Computed values

When SnAgBaTe₃ in P2₁/m, No. 11 is calculated with r²SCAN+rVV10, the density of states at the Fermi level with spin-orbit coupling is 0.39 per eV per atom. We ran r2SCAN on SnCdLi₂ in Fm-3m, No. 225 and found that its density of states at the Fermi level with spin-orbit coupling is 0.26 per eV per atom.